InZn2PSe2 (Imm2, orthorhombic) by r²SCAN+rVV10 => calculated bandgap energy 1.48 eV
ScLuGe2 (Pmmn, orthorhombic) by r2SCAN => magnetic moment per atom 0.00 Bohr magnetons per atom